{"formula": "AsTe", "sg": "F-43m", "xc": "r²SCAN", "volume [Å^3/atom]": 36}
{"formula": "Si3Ge2Sn", "sg": "Imm2", "case": "-1% biaxial strain in the (001) plane", "xc": "PBE", "energy relative to the unstrained structure [meV atom⁻¹]": 1.971, "mean biaxial stress (tension positive) [GPa]": -1.293}
{"formula": "wurtzite cadmium selenide", "case": "-0.8% equibiaxial strain in (0001)", "experiment": "unstrained CdSe (α, P63mc): band gap 1.74 eV (298 K)", "xc": "PBEsol", "computed smallest direct gap [eV]": 0.518}
{"formula": "TiSi2GeO8", "sg": "P-1, no. 2", "case": "external pressure of 4 GPa", "xc": "GLLB-SC", "directionally averaged hole effective mass (harmonic mean) [m₀]": 1.783}